gaseous HfCpF3, name: (cyclopentadienyl)trifluorohafnium by PBE0-D3(BJ)//ωB97X-D3(BJ) (remark: not checked against measurements; the ion is at best metastable) -> vertical photodetachment energy of the anion 1.25 eV